DFT results

According to GGA-PBE, PtCrNa4F12 [R-3m] (remark: doubtful) has a density of states N(E) averaged over approximately E_F ± 0.4 eV of 0.220 states/eV per atom and a spin polarization near the Fermi level of 95.16 %. According to GGA-PBE, Sn3Si3C4Ge2 [Cm] (+2% biaxial strain parallel to (001)) has a density of states N(E) averaged over approximately E_F ± 0.4 eV of 0.117 states/eV per atom.